According to ωB97M-V//r2SCAN+rVV10 with a CCSD(T) cluster correction, the reaction O-H* + Si2H6 → O-SiH3* + SiH4 on methylated amorphous SiO2 (a model of SiOCH), with 2.8 Si-CH3 and 1.4 OH per nm² (1.45 nm² cell) (remark: r2SCAN+rVV10 missed its lab check on barriers; one patch of a glass that a learned potential made; the slab may have a lower form) has an E_TS − E(separated reactants) of 1.56 eV.
According to optB88-vdW//r2SCAN+rVV10, the reaction BuPO3H2 → O2P(OH)Bu* + H* (by O-H scission, on the surface's metal atoms; BuPO3H2 = butylphosphonic acid) on bare cubic TaN(100), distorted (1.54 nm² cell) (remark: r2SCAN+rVV10 missed its lab check on barriers; a structure isn't fully relaxed; its electronic state is in doubt; the ideal slab's distortion is peculiar to this cell) has an E_TS − E(separated reactants) of -1.78 eV.
At the PBE0-D3(BJ) on r2SCAN+rVV10 geometries level, the reaction Zn-O + H2O → Zn-OH + H-O of one molecule with one Zn-O bond in amorphous-phase InGaZnO4 (single 2.05 Å bond chosen for low E_TS, 4 O around the attacked Zn, 2 Ga and 2 Zn around the leaving O, whose other bonds make 99°, 113° and 126° with this one) (remark: barely checked against measurements; a learned potential made the glass; other bonds change too; probably about 0.2 eV too low, to judge by coupled cluster on molecules; the search is unsure in glasses with a metal) shows a ΔE‡ (relative to the separated gas molecule and glass) of 0.17 eV and an activation barrier ΔE‡ referenced to the molecule's most stable precursor state at the bond of 1.24 eV.
According to optB88-vdW//r2SCAN+rVV10, the reaction Ru(tmm)(CO)3 → Ru(tmm)(CO)2* + CO* (Ru(tmm)(CO)3 = tricarbonyl(trimethylenemethane)ruthenium) at a full inhibitor layer of butylamine (bound by BuNH2 → C4H10N* + ½ H2; 5.6 per nm²) on TiN (100), bare (1.78 nm² supercell) (remark: not checked against measurements; from a constrained structure, not a true saddle) has an E_TS − E(separated reactants) of 3.68 eV and a change in transition-state energy due to the inhibitor (inhibited − uninhibited, most favorable site on each) of 4.26 eV.
According to rev-vdW-DF2//r2SCAN+rVV10, the reaction Hf(NEtMe)4 → Hf(NEtMe)3* + NEtMe* (Hf(NEtMe)4 = tetrakis(ethylmethylamido)hafnium) at a full inhibitor layer of ethanol (bound by EtOH → C2H5O* + ½ H2; 6.7 per nm²), less one molecule per cell, on clean W(110) (1.48 nm² supercell) (remark: not checked against measurements; a higher saddle may lie on the way; from a constrained structure, not a true saddle; the reference layer relaxed to a lower form) has an E_TS − E(separated reactants) of 3.06 eV, a surface reaction barrier starting from the adsorbed state of 3.77 eV and a change in transition-state energy due to the inhibitor (inhibited − uninhibited, most favorable site on each) of 5.76 eV.
At the r2SCAN+rVV10 level, the reaction SiH2(NEt2)2 → SiH(NEt2)2* + H* (SiH2(NEt2)2 = bis(diethylamino)silane) at a full inhibitor layer of (dimethylamino)trimethylsilane (bound by SiMe3(NMe2) → SiC5H14N* + ½ H2; 1.9 per nm²), less one molecule per cell, on clean Ru(0001) (1.57 nm² supercell) (remark: not checked against measurements; the inhibitors move aside, over an unknown barrier) shows an E_TS − E(separated reactants) of -3.84 eV, a surface reaction barrier starting from the adsorbed state of 0.02 eV and a reaction energy with the products still adsorbed, referenced to the separated reactants of -3.93 eV.
According to HSE06-D3(BJ)//r2SCAN+rVV10, the reaction [C5H7O2]* + Mo(NtBu)2(NMe2)2 → NMe2* + [C5H7O2]Mo(NtBu)2(NMe2) (Mo(NtBu)2(NMe2)2 = bis(tert-butylimido)bis(dimethylamido)molybdenum) at a full inhibitor layer of acetylacetone (enol) (bound by Hacac + NH2* → C5H7O2* + NH3; 3.4 per nm²) on a-Si3N4 surface bearing 4.3 NH2 groups and 4.3 NH groups per nm² (1.16 nm² supercell) (remark: not checked against measurements; from a constrained structure, not a true saddle; its edge-sharing tetrahedra may be unusually reactive; one patch of a glass that a learned potential made; the slab has a lower form) has an E_TS − E(separated reactants) of 5.03 eV.
According to rev-vdW-DF2//r2SCAN+rVV10, the reaction [O]* + MoO2Cl2 → Cl* + [O]MoO2Cl* at a full inhibitor layer of butanoic acid (bound by nPrCOOH → C4H7O* + O* + ½ H2; 3.9 per nm²) on bare Mo(110) (1.54 nm² cell) (remark: not checked against measurements) has an E_TS − E(separated reactants) of -0.27 eV, a surface reaction barrier starting from the adsorbed state of 0.62 eV, a reaction energy with the products still adsorbed, referenced to the separated reactants of -1.47 eV and a net reaction energy with reactants and products at infinite separation of 3.25 eV.
At the optB88-vdW//r2SCAN+rVV10 level, the reaction Ru(tmm)(CO)3 → Ru(tmm)(CO)2* + CO (Ru(tmm)(CO)3 = tricarbonyl(trimethylenemethane)ruthenium) at a full inhibitor layer of butanal (bound by butanal + H* → C4H9O*; 3.0 per nm²), less one molecule per cell, on hydroxylated monoclinic ZrO2(-111) facet bearing 4.5 bridging OH groups per square nanometer (1.33 nm² supercell) (remark: not checked against measurements) shows an E_TS − E(separated reactants) of 0.68 eV, a surface reaction barrier starting from the adsorbed state of 1.80 eV, a change in transition-state energy due to the inhibitor (inhibited − uninhibited, most favorable site on each) of 0.05 eV, a reaction energy with the products still adsorbed, referenced to the separated reactants of 0.56 eV and a net reaction energy with reactants and products at infinite separation of 0.57 eV.
According to HSE06-D3(BJ)//r2SCAN+rVV10, the reaction Hf(NMe2)4 → HfC8H24N4(H)* (in which the surface's O-H bond parts, with what it took from the surface in brackets; Hf(NMe2)4 = tetrakis(dimethylamido)hafnium) at a full inhibitor layer of iodoethane (bound by EtI → C2H5* + I*; 1.7 per nm²) on a-HfO2 with a surface OH coverage of 6.7 per nm² (1.19 nm² supercell) (remark: not checked against measurements; from a constrained structure, not a true saddle; one patch of a glass that a learned potential made; other bonds change too) has an E_TS − E(separated reactants) of -1.06 eV and a change in transition-state energy due to the inhibitor (inhibited − uninhibited, most favorable site on each) of 1.41 eV.
At the optB88-vdW//r2SCAN+rVV10 level, the reaction [C4H9S]* + HfCl4 → Cl* + [C4H9S]HfCl3 at a full inhibitor layer of butanethiol (bound by BuSH → C4H9S* + ½ H2; 6.1 per nm²) on bare Cu(111) (1.48 nm² cell) (remark: not checked against measurements; from a constrained structure, not a true saddle) shows an E_TS − E(separated reactants) of 3.47 eV and a surface reaction barrier starting from the adsorbed state of 3.91 eV.
At the rev-vdW-DF2 on r2SCAN+rVV10 geometries level, the reaction La-O + NH3 → La-NH2 + H-O of one molecule with one La-O bond in amorphous-phase LaAlO3 (mean from a sample of 3 typical bonds) (remark: barely checked against measurements; a learned potential made the glass; probably about 0.2 eV too low, to judge by coupled cluster on molecules; the search is unsure in glasses with a metal; at some sites the attacked bond doesn't fully break; at some sites a higher saddle may lie on the way) shows a ΔE‡ (relative to the separated gas molecule and glass) of 1.95 eV.
At the optB88-vdW//r2SCAN+rVV10 level, the reaction O-[C4H12NSi]* + Mo(NMe2)4 → O-Mo(NMe2)3* + [C4H12NSi]NMe2 (Mo(NMe2)4 = tetrakis(dimethylamido)molybdenum) at a full inhibitor layer of bis(dimethylamino)dimethylsilane (bound by SiMe2(NMe2)2 + H* → SiC4H12N* + C2H7N; 1.8 per nm²), less one molecule per cell, on a-Al2O3 with a surface OH coverage of 7.2 per nm² (1.11 nm² supercell) (remark: not checked against measurements; from a constrained structure, not a true saddle; one patch of a glass that a learned potential made; the slab has a lower form; the true top may be higher) shows an E_TS − E(separated reactants) of 1.07 eV.
At the PBE0-D3(BJ) on r2SCAN+rVV10 geometries level, the reaction Hf-N + H2O → Hf-OH + H-N of one molecule with one Hf-N bond in amorphous-phase Hf2Si2O5N2 (at one 2.08 Å bond picked for a low transition state and for a low product, with the attacked Hf bonded to 3 N and 2 O, and the leaving N to 1 Si and 2 Hf at angles of 97° and 117° to the bond) (remark: barely checked against measurements; a learned potential made the glass; other bonds change too; probably about 0.2 eV too low, to judge by coupled cluster on molecules; the search is unsure in glasses with a metal; the attacked bond doesn't fully break) shows a ΔE‡ (relative to the separated gas molecule and glass) of -0.57 eV.
At the PBE0-D3(BJ) on r2SCAN+rVV10 geometries level, the reaction Si-H + NH3 → Si-NH2 + H2 of one molecule with one Si-H bond in hydrogenated amorphous silicon carbonitride (a-SiCN:H, 39 at.% H, Si36N22C28H54 cell) (for one typical Si–H bond of length 1.47 Å, with Si bound to 1 H and 3 N and the departing H bound to 1 Si) (remark: barely checked against measurements; the glass is a bond-switching model; probably about 0.2 eV too low, to judge by coupled cluster on molecules) shows a ΔE‡ (relative to the separated gas molecule and glass) of 1.78 eV and an activation barrier ΔE‡ referenced to the molecule's most stable precursor state at the bond of 2.22 eV.
According to r2SCAN on r2SCAN+rVV10 geometries, the reaction Si-C + HF → Si-F + H-C of one molecule with one Si-C bond in SiCO glass without hydrogen (carbon content 9 at.%, represented by Si42C10O64) (at a representative 1.89 Å Si–C bond, with the attacked Si coordinated by 2 O and 2 C, and the leaving C by 4 Si at 82°, 112° and 120° to that bond) (remark: barely checked against measurements; the glass is a bond-switching model; probably about 0.2 eV too low, to judge by coupled cluster on molecules) has a ΔE‡ (relative to the separated gas molecule and glass) of 2.03 eV and an activation barrier ΔE‡ referenced to the molecule's most stable precursor state at the bond of 2.26 eV.